Computed values

The (10-11) surface of Mo6Cr7 [R-3m] (8.2 Å film) was studied in r2SCAN, where its density of states within about 0.2 eV of the Fermi level equals 1.083 states/eV per atom.
Within SG4, MoNi2Ti3 [P4/mmm] is found to have a density of states within about 0.2 eV of the Fermi level of 1.174 states/eV per atom.
Se3V2 [C2/m] was studied in r2SCAN, where its density of states within about 0.2 eV of the Fermi level equals 0.368 states/eV per atom.
Within PBEsol, an Au3In2Pd(100) slab [C2/m] (d_slab = 5.9 Å) is found to have a density of states within about 0.2 eV of the Fermi level of 0.299 states/eV per atom.
an In4Ti5(110) slab [I4/mmm] (d_slab = 21.4 Å) was studied in PBEsol, where its density of states within about 0.2 eV of the Fermi level equals 1.020 states/eV per atom.
Within PBEsol, the (100) surface of InAu7Ge2 [I4/mmm] (8.7 Å film) is found to have a density of states within about 0.2 eV of the Fermi level of 0.305 states/eV per atom.
Within HSE12s, an AlBaZn2(11-20) slab [R-3m] (d_slab = 8.8 Å) is found to have a density of states within about 0.2 eV of the Fermi level of 0.570 states/eV per atom.
Within HSE12, HfCu4Zn4 [I4/mmm] is found to have a density of states within about 0.2 eV of the Fermi level of 0.228 states/eV per atom.
Within r2SCAN, a BiCo3La3(0001) slab [P6_3/m] (d_slab = 10.6 Å) is found to have a density of states within about 0.2 eV of the Fermi level of 0.572 states/eV per atom, a spin polarisation near the Fermi level of -7.07 % and a largest spin moment on one atom of 1.860 μB.
Within PBEsol, the (001) surface of HfGe [Fm-3m] (16.1 Å film) is found to have a density of states within about 0.2 eV of the Fermi level of 0.223 states/eV per atom.
Within HSE06, C5Hf4Ti [I4/m] is found to have a density of states within about 0.2 eV of the Fermi level of 0.095 states/eV per atom.
A film, in (100) orientation, of NiPt3 (thickness ≈ 8 Å, W substituted for the outermost Ni) was studied in r2SCAN (remark: doubtful: a missing or small moment may come from starting with too little spin, or none), where its density of states within about 0.2 eV of the Fermi level equals 1.025 states/eV per atom.
Within HSE06+D3(BJ), a sheet of Zr2VTe6 [C2/m] (2 layers) is found to have a density of states within about 0.2 eV of the Fermi level of 0.181 states/eV per atom, a spin polarisation near the Fermi level of 10.85 % and a largest spin moment on one atom of 2.038 μB.
The (11-20) surface of CoCuAl3 [R3m] (6.8 Å film) was studied in PBEsol, where its density of states within about 0.2 eV of the Fermi level equals 0.633 states/eV per atom, its spin polarisation near the Fermi level equals -33.50 % and its largest spin moment on one atom equals 1.470 μB.
a MoNb2W2(110) slab [Fmm2] (d_slab = 7.8 Å) was studied in PBEsol, where its density of states within about 0.2 eV of the Fermi level equals 0.941 states/eV per atom.
Within mBEEF, an Al2Ru3Ta(110) slab [P4/mmm] (d_slab = 6.5 Å) (remark: doubtful) is found to have a density of states within about 0.2 eV of the Fermi level of 0.870 states/eV per atom.
The (11-20) surface of RuAgCu2 [P3m1] (5.3 Å film) was studied in PBEsol, where its density of states within about 0.2 eV of the Fermi level equals 0.770 states/eV per atom and its largest spin moment on one atom equals 0.000 μB.
The (111) surface of Rh3Ga [Pm-3m] (13.1 Å film) was studied in HSE12s, where its density of states within about 0.2 eV of the Fermi level equals 0.643 states/eV per atom.
Within r2SCAN, a Hf2N4Sc3(001) slab [C2/m] (d_slab = 20.2 Å) is found to have a density of states within about 0.2 eV of the Fermi level of 0.399 states/eV per atom.
Co2NiPd2 [I4mm] was studied in HSE06, where its density of states within about 0.2 eV of the Fermi level equals 0.349 states/eV per atom, its spin polarisation near the Fermi level equals -29.78 % and its largest spin moment on one atom equals 2.259 μB.
a BIr2Zn2(100) slab [P4/mbm] (d_slab = 5.7 Å) was studied in r2SCAN, where its density of states within about 0.2 eV of the Fermi level equals 0.453 states/eV per atom.
a Mo2V7(100) slab [C2/m] (d_slab = 4.5 Å) was studied in PBEsol, where its density of states within about 0.2 eV of the Fermi level equals 1.226 states/eV per atom.
a Mn2PdPt(110) slab [Pmmm] (d_slab = 8.9 Å) was studied in MS1 (remark: not the ground state), where its density of states within about 0.2 eV of the Fermi level equals 0.370 states/eV per atom, its spin polarisation near the Fermi level equals -28.71 % and its largest spin moment on one atom equals 4.211 μB.
a MgNi4Sc5(101) slab [P4/mmm] (d_slab = 12.4 Å) was studied in r2SCAN, where its density of states within about 0.2 eV of the Fermi level equals 0.785 states/eV per atom.